DFT results

- second intermediate in the aqueous cleavage of the Si-O bond of SiF3-OSi(OH)3 (a cluster model of SiO2) by F⁻, 6 further explicit waters, etchant at 1 mol/L, associative path; at this point: adduct: B3LYP-D4/C-PCM Si-O distance (bond to the leaving group) 1.749 Å
- second transition state in the aqueous cleavage of the Si-O bond of Si(CF3)(OH)2-OSiH3 (a cluster model of a low-k film or a silane's monolayer) by water (helped by H3PO4), 3 further explicit waters, etchant at 1 mol/L, associative path; at this point: 2 H transfers: B3LYP-D4/C-PCM Si-O distance (bond to the leaving group) 1.652 Å, magnitude of the imaginary frequency 442 cm-1
- third transition state in the aqueous cleavage of the Si-O bond of Si(OH)3-OH by HF, 6 further explicit waters, etchant at 1 mol/L, associative path; at this point: Si-O breaks: B3LYP-D4/C-PCM Si-O distance (bond to the leaving group) 2.194 Å, magnitude of the imaginary frequency 125 cm-1
- the reactant complex of the gas-phase ligand exchange Si(OCH3)4 + Zn(C2H5)2 → Si(CH2CH3)(OCH3)3 + Zn(C2H5)(CH3O), singlet: ωB97X-D3(BJ) Si-O distance (bond that the reaction breaks) 1.64 Å, Si-O Mayer bond order (bond that the reaction breaks) 1.06, Zn-C distance (bond that the reaction breaks) 1.97 Å, Zn-C Mayer bond order (bond that the reaction breaks) 0.96, Si-C distance (bond that the reaction forms) 3.94 Å, Si-C Mayer bond order (bond that the reaction forms) 0.00